First-principles data

We ran r2SCAN+D3(BJ)-ATM on Re₃S₂SeTe₃ (Cm) (P = 6 GPa) and found that its cell volume per atom is 19.8 Å³/atom. When CaCu2 (Imma) is calculated with SG4, the cell volume per atom is 17.9 Å³/atom. We ran r2SCAN on TiPdGeSi (Pmn2₁) and found that its cell volume per atom is 16.0 Å³/atom. We ran GFN1-xTB (tight binding) on Ge₄C (R3m) ((0001) biaxial strain, ε = +2%) and found that its cell volume per atom is 20.4 Å³/atom.